Computed values

compound & space group & case & method & remark & result \\
\hline
TiN (titanium nitride) & Fm-3m, No. 225 & ordered V-for-Ti substitution (1 per 8 Ti sites), neutral Ti7VN8 cell of symmetry Fm-3m, in tension along [100], other stresses relaxed & r2SCAN & - & volume change (at 1% tensile strain) 0.7 %; volume change (at 2.5% tensile strain) 1.6 %; volume change (at 5% tensile strain) 3.4 %; volume change (at 7.5% tensile strain) 5.1 %; volume change (at 10% tensile strain) 6.8 %; volume change (at 12.5% tensile strain) 8.6 % \\
ferroelectric o-phase (Pca21) Hf0.5Zr0.5O2 (001) layer between two grounded Ti-terminated TiN (111) contacts & - & 8 cation planes thick, ordered alloy, rock-salt TiN strained to fit the film, abrupt single-domain model, polarization counted from cubic fluorite, with Hf in place of all the outermost cations at its top interface, polarized away from the top interface, planes counted from the interface that the polarization points away from & r2SCAN+rVV10 & not checked against measurements; the film became distorted at an interface & density of states at the Fermi level in cation plane 1 0.20 per eV per cation; density of states at the Fermi level in cation plane 2 0.013 per eV per cation; density of states at the Fermi level in cation plane 3 0.0016 per eV per cation; density of states at the Fermi level in cation plane 4 0.00036 per eV per cation; density of states at the Fermi level in cation plane 5 0.0016 per eV per cation; density of states at the Fermi level in cation plane 6 0.019 per eV per cation \\
one adsorbed titanium atom at a step with a triangular microfacet (B type) on the (111) surface of gold & - & - & r2SCAN+rVV10 & this method missed its lab check on metal adatoms; a lower site may have been missed; the adatom is metastable, as it's lower once it enters or rearranges the surface & adsorption energy at the step's foot, from the free atom (negative if bound) -4.770 eV \\
interstitial O near the interface of monoclinic HfO2(001) on amorphous SiO2 & - & 5.4 Å into the amorphous SiO2 from interface 2, bonded to 2 Si at charge 0, bonded to 2 Si at charge -2 & HISS & one site in one model; the defect moves or rebonds away from this site; not converged with the cell's size; the same calculation in HSE06 missed its lab check & effective correlation energy U (charge -1) -1.35 eV \\